DFT results

| Formula | Theory | Shortest bond from adsorbate Ti to surface N [Å] | Shortest bond from adsorbate Ti to surface Ti [Å] | Shortest bond from adsorbate I to surface Ti [Å] | Shortest bond from adsorbate N to surface Ti [Å] | Longest Ti-I bond length within the adsorbate [Å] | Ti-N bond length within the adsorbate [Å] |
|---|---|---|---|---|---|---|---|
| Ti(NH3)I3* on N/Ti-terminated TiN(100) | rev-vdW-DF2 | 1.95 | 3.00 | 2.90 | 2.59 | 2.78 | 2.34 |